When the (102) surface plane of ordered Ga0.75Al0.25P (space group I-42m, tetragonal) is calculated with r²SCAN, the γ_surf is 0.95 J m-2.